DFT (r2SCAN) gives a near-interface oxygen vacancy in the Al2O3/As-terminated In0.5Ga0.5As(001) stack (1.3 Å into the amorphous Al2O3 from interface 2, the lower As-terminated (001) face of In0.5Ga0.5As against Al2O3, at a site bonded to 3 Al, Fermi level at the VBM of In0.5Ga0.5As, against O2 molecules) (remark: one site in one model; includes a wider rearrangement of the stack; not converged with the cell's size; a lower structure may be missing; not checked against measurements) a ΔEf, charge state +2 of 5.38 eV.

DD-RSH-CAM predicts that an interstitial Ta atom in zircon-type HfSiO4 (remark: this charge state isn't settled) has a dNN(Ta–O) at q = +5 of 1.78 Å, a dNN(Ta–O) at q = +4 of 1.94 Å, a dNN(Ta–O) at q = +3 of 2.05 Å, a dNN(Ta–O) at q = +2 of 2.07 Å, a dNN(Ta–O) at q = +1 of 2.13 Å and a dNN(Ta–O) at q = 0 of 2.19 Å.

RPBE on rescaled r2SCAN geometries predicts that diffusion of interstitial P in MoN (molybdenum nitride) in Pnma (in its equilibrium configuration P kicks out a host N atom and occupies its site) (remark: not checked against measurements; the small cell strains the interstitial, raising its energy; the small cell strains the saddle, raising its energy; a lower path may have been missed; reaching this path from the most stable site may cost more) has an Em in the (100) plane (w/o ZPE) of 3.26 eV and a migration energy Em within the (100) plane including r2SCAN ZPE of 3.24 eV.

ωB97M-V//ωB97X-D3(BJ) predicts that the gas-phase dissociation Nb(SiMe3)Cl4⁺ (rearranged) → Nb(SiMe3)Cl3 + Cl⁺ (remark: not checked against measurements) has a ΔE_diss(0 K) of 9.66 eV.

PBEsol on HSE06 geometries gives Ta on Hf's site next to interstitial H in monoclinic HfO2 in P21/c (charge -1, spin 1/2, about C1 symmetry) a total net spin on hydrogen atoms of 0.01 electrons, a total net spin on hafnium atoms of 0.15 electrons, a total net spin on oxygen atoms of 0.27 electrons and a total net spin on tantalum atoms of 0.57 electrons.

RPBE//rev-vdW-DF2 gives HCO adsorbed on Ru(10-15) precovered with 1.2 dmbd per nm² (1.69 nm² cell, dmbd: 2,3-dimethylbutadiene) (remark: the same calculation in rev-vdW-DF2 missed its lab check on clean surfaces; the clean surface's cell may differ in width) a ΔΔE_ads vs. clean surface (positive = weaker binding) of -0.01 eV.

RPBE predicts that grain-boundary Si in bcc W (Σ5 (001) twist) (1.0 at/nm² of solute) (remark: the same calculation in r2SCAN missed its lab check) has an impurity segregation energy at its preferred segregation site, relative to its preferred site in bulk tungsten (negative if bound) of -1.46 eV.

r2SCAN on HSE06 geometries gives a missing N atom neighboring a Zn dopant on an Al site in AlN (aluminum nitride) (charge -1, spin 1/2, about Cs symmetry, nucleus: Zn with 3 N at 2.03 to 2.09 Å, part of the defect, 2.86 Å from the atom with the most spin) a zinc-67 nuclear quadrupole coupling constant (NQCC) of 11.3 MHz and a site spin magnetisation (Voronoi-cell integration) of 0.082 electrons.

DFT (r2SCAN) predicts that an N vacancy near the interface of SiO2 on polar Al0.25Ga0.75N surfaces (d = 3.2 Å from interface 2 into Al0.25Ga0.75N, (000-1) N-face of Al0.25Ga0.75N abutting SiO2, NN: 2 Al + 2 Ga) (remark: one site in one model; one charge is only metastable; includes a wider rearrangement of the stack; not converged with the cell's size; the same calculation in HSE06 missed its lab check) has a (+1/0) charge transition level above the VBM of Al0.25Ga0.75N of 2.98 eV and a (0/-1) charge transition level above the VBM of Al0.25Ga0.75N of 2.95 eV.

B3LYP-D4/C-PCM gives the 1st intermediate of aq. Si-Ge cleavage by HF (SiF3-Ge(GeH3)3, cluster model for SiGe) (3 further explicit waters, etchant at 1 mol/L, associative path; at this point: adduct) a Si–Ge_LG distance (LG: leaving group) of 2.391 Å.

ωB97X-D3(BJ) predicts that a gas-phase ligand-exchange intermediate (reactants TaHF4 + BH3, products TaH2F3 + BH2F) (total spin 0, having both the existing and the new bonds) has a boron–fluorine distance for the bond that the reaction forms of 1.52 Å and a Mayer bond order of the B–F bond formed in the reaction of 0.60.

r2SCAN+rVV10 gives the band of the skeletal bend at CH bonded to two C and two Mo (2 modes per cell) at the reacting site after the step RuCp2 → Ru(C5H5)* + C5H5* on clean Mo(110) (computational cell 1.1 nm² in area) (remark: such values missed their lab check in r2SCAN+rVV10; the product may have lower forms) an ω_harm (intensity-weighted mean) of 570 cm⁻¹ and a harmonic wavenumber ν̃ of the deuterated analogue (D instead of H) of 498 cm⁻¹.

PBEsol on r2SCAN geometries gives vacancy-assisted Mo migration in intermetallic RuAl in Pm-3m (initial configuration Mo on Ru site plus V(Ru), ground-state pair has Mo shifted to the Al site) (remark: not checked against measurements; an upper bound; activation energies built on it missed their lab check) a migration barrier in all three dimensions of 2.68 eV and a maximum saddle-point energy of the dopant-moving jumps, with the lowest dopant–vacancy pair as zero of 1.94 eV.

harmonic transition-state theory on optB88-vdW//rev-vdW-DF2 predicts that the surface reaction HCl(ads) → Cl(ads) + H(ads) on Rh(100) (remark: the same calculation in rev-vdW-DF2 missed its lab check on barriers; no saddle, as the path falls straight to the products; a reactant or product has no intact minimum) has a log10 of the reverse rate coefficient in s⁻¹ per surface site at 300 °C, for unit coverages of the reacting species of -0.5.

rev-vdW-DF2 predicts that the reaction Ti(cyclo[CCHCHCHCH])* → Ti* + cyclo[CCHCHCHCH]* on Si/Ti-terminated C54-TiSi2(131) (axes a < b < c) (remark: this method puts whole depositions too far uphill) has a ΔE of reaction with adsorbates at infinite separation of 0.44 eV.

r2SCAN+rVV10 predicts that a loss peak (mostly the O-H stretch of weakly hydrogen-bonded OH bonded to Si) in the infrared difference spectrum (after less before, reacting groups only, field normal to the surface, 20 cm-1 line width) of the step O-SiMe3* + AlCl3 → O-AlCl2* + SiMe3Cl (earlier: SiMe3(NMe2) binds at O-H and loses NMe2 as HNMe2) on α-cristobalite SiO2(101) slab bearing 4.9 single silanols (≡Si-OH) per square nanometer of surface (computational cell 1.6 nm² in area) (remark: such values missed their lab check in r2SCAN+rVV10; the product may have lower forms) has a harmonic vibrational wavenumber ν̃ of 3692 cm⁻¹.